Simulation summary

With r²SCAN, we obtain for Ti$_{2}$InS$_{3}$ (titanium indium sulfide) (P$\bar{3}$m1) (lattice parameters set to Zr$_{2}$InS$_{3}$ values) an average DOS within approximately ±0.2 eV of the Fermi level of 0.644 states/eV per atom.